BaCoF6 [R-3m] was studied in r2SCAN, where its lowest Γ-point phonon frequency excluding acoustic modes (imaginary reported as negative) equals -37.66 cm-1.